Calculated properties

* RuIrPtNiAl4 (#47): PBEsol mean distance from Ir to its 14 nearest neighbours 2.757 Å
* ordered Mg0.5Cd0.25Zn0.25O (#166): PBEsol energy of formation -1.97 eV per atom